compound, symmetry, functional, remark, enthalpy of formation [eV per atom]
Si2C3, I-4m2, revTPSS, doubtful: it includes the strain energy of another functional's geometry, -0.01